{"formula": "PbMgAt4", "sg": "C2/m, No. 12", "xc": "r²SCAN+rVV10", "hole effective mass at 13° from the c axis [m₀]": 0.42, "hole effective mass at 13° from the normal to the bc plane [m₀]": 1.2, "effective mass of holes in the b direction [m₀]": 1.2}
{"formula": "C18H15NO3", "sg": "P-1, No. 2", "xc": "r²SCAN+rVV10", "avg. Bader vol. (C) [Å³]": 8.8, "avg. Bader vol. (H) [Å³]": 6.7, "avg. Bader vol. (O) [Å³]": 16.6, "avg. Bader vol. (N) [Å³]": 17.4}
{"formula": "Nb4BBi2", "sg": "I4/m, No. 87", "xc": "r2SCAN", "absorption cross section per unit volume of a small sphere in water from 400 to 700 nm [μm²/μm³]": 11, "absorption cross section per unit volume of a small sphere in water from 700 to 1350 nm [μm²/μm³]": 4.1}
{"formula": "Al2Ga3P3S3", "sg": "Pmm2, No. 25", "xc": "r2SCAN", "shear modulus [GPa]": 35.4, "Young's modulus E [GPa]": 88.7, "Poisson's ratio (μ)": 0.25, "D_calc [g cm⁻³]": 3.22, "bulk modulus −V(∂P/∂V) [GPa]": 59.1, "universal anisotropy index (5G_V/GR + KV/KR − 6)": 1.1}